Compound	Space group	System	Functional	Remark	Result	observed
I3 Y1	-	sheet, on the lattice of BiI3	DFT (PBE)	-	conduction band minimum below the vacuum level 3.45 eV	-
Al5 Ta3	Pmmm, #47	-	optB86b-vdW	-	mean density of states in a window of roughly ±0.2 eV centred on EF 0.489 states/eV per atom	-
Ag2 Cu4 Ga1 Sn1	Amm2, #38	-2% biaxial strain in the (010) plane	r2SCAN meta-GGA	-	largest Ag–ligand distance in the first coordination shell 3.250 Å; relative change in the (010) interplanar spacing 3.490 %	-
ordered CuIn0.5Ga0.5O2	P-3m1, #164	-	DFT (PBE)	-	C33 368.4 GPa; C44 23.16 GPa; Hill-averaged Poisson ratio 0.355; longitudinal wave speed cL in a polycrystal 5.537 km/s; transverse elastic wave velocity in the polycrystal 2.622 km/s; ΘD (elastic) 374.9 K	-
Al1 Ru2 Ta1	P4/mmm, #123	-	DFT (PBE)	without LO-TO splitting	highest Γ-point phonon frequency 352 cm^-1	-
ordered In0.8Al0.2P0.8As0.2	Cm, #8	-	TPSS	doubtful: it includes the strain energy of another functional's geometry	enthalpy of formation -0.27 eV/atom	-
Fe2 N3	P-3m1, #164	-	PET-OMat-S (machine-learned potential)	-	VRH shear modulus G 100.9 GPa; polycrystalline Young's modulus (Hill) 271.5 GPa; C11 391.7 GPa; C12 223.2 GPa; C13 203.2 GPa; C33 633.6 GPa	-
GeSi4C4Sn	Imm2	+1% biaxial strain in the (001) plane	DFT (PBE)	doubtful	elastic strain energy 2.270 meV atom⁻¹	-
ordered GaSe0.25S0.75	-	sheet, -1.6% uniaxial strain in its plane, at right angles to a shortest lattice vector	r2SCAN meta-GGA	-	lattice constant a 3.661 Å; b-axis lattice constant 6.204 Å; average nearest-neighbor distance 2.341 Å; geometric thickness (center to center of the outermost atoms) 4.728 Å; shortest center-to-vertex distance in the S coordination polyhedron 2.314 Å; largest S–ligand distance in the first coordination shell 2.348 Å	-
Ge1 O4 Ti1	P6_3mc, #186	-	DFT-LDA	doubtful	hole effective mass (harmonic mean over directions) 2.423 mₑ	-
ScB5N6	P-62m	-	DFT-LDA	-	theoretical bandgap 2.18 eV	-
ordered Zn0.5Cd0.5SnO3	R3, #146	-	DFT (PBEsol)	-	hole effective mass (harmonic mean over directions) 2.643 mₑ	-
ordered InAs0.5P0.5	P-4m2, #115	+2% uniaxial strain along [001]	DFT (PBE)	-	elastic strain energy 1.765 meV atom⁻¹; uniaxial stress σ (positive in tension) 1.036 GPa	-
Co3 Fe1 Mn1 Pd3	Pmmm, #47	-	DFT-LDA	-	enthalpy of formation 0.10 eV/atom	-
ordered In0.375Ga0.625Sb	P3m1, #156	-	PET-MAD-S 1.6 (machine-learned potential)	-	VRH shear modulus G 25.80 GPa; polycrystalline Young's modulus (Hill) 65.07 GPa; C11 82.30 GPa; C12 29.32 GPa; C13 21.73 GPa; C33 98.14 GPa	-
Hf1 O8 Ti2 V1	Pm, #6	+1.6% uniaxial strain along [100]	DFT (PBEsol)	-	max. atomic spin moment ms 0.734 Bohr magnetons; elastic strain energy 1.209 meV atom⁻¹; uniaxial stress σ (positive in tension) 2.298 GPa	-
Al2 Lu1 O6 Sc1	P4/mmm, #123	-	DFT (PBEsol)	-	enthalpy of formation -3.10 eV/atom	-
Fe1 Ru1	Pm-3m, #221	-	DFT-LDA	-	mean atomic volume 12.0 Å^3/atom	-
Hf1 O6 Zr2	C2, #5	+1.2% uniaxial strain along [100]	DFT (PBEsol)	-	lattice constant a 10.79 Å; b-axis lattice constant 6.170 Å; lattice constant c 6.737 Å; density 3.382 g/cc; average nearest-neighbor distance 1.946 Å; shortest center-to-vertex distance in the O coordination polyhedron 1.939 Å	-
AgI	Fm-3m	-	r2SCAN meta-GGA	-	Hill-averaged Poisson ratio 0.362; longitudinal wave speed cL in a polycrystal 2.848 km/s; transverse elastic wave velocity in the polycrystal 1.325 km/s; ΘD (elastic) 145.1 K	AgI (phase not stated): longitudinal speed of sound = 2.29 km/s (298 K), transverse speed of sound = 0.88 km/s (298 K), Debye temperature = 134 K; AgI (β, P63mc): Poisson's ratio = 0.4
TiAgCu2	Fm-3m	-	EAM (force field)	-	bulk modulus B 109 GPa	-
Cu2 In3 Sn1	Amm2, #38	at 1.5 GPa	PET-MAD-S 1.6 (machine-learned potential)	-	mean atomic volume 20.1 Å^3/atom	-
RhNiAl2	C2/m	-	r2SCAN meta-GGA	-	enthalpy of formation -0.58 eV/atom	-
ordered ZnSn0.5Ge0.5O3	R3, #146	+2.4% biaxial strain in the (0001) plane	optB88-vdW	-	mean atomic volume 11.4 Å^3/atom	-